According to GLLB-SC, calcium nitride fluoride (Ca2NF) (space group P-3m1) has a calculated band gap E_g of 4.03 eV.